compound; case; functional; remark; segregation energy from the same sort of site in bulk Al3Sc (negative if bound) (most stable site) [eV]
W-for-Al substitution at the Σ11 (113)[1-10] STGB of L1₂-ordered Al3Sc; 0.9 solute atoms per nm²; r2SCAN; not checked against measurements; -0.17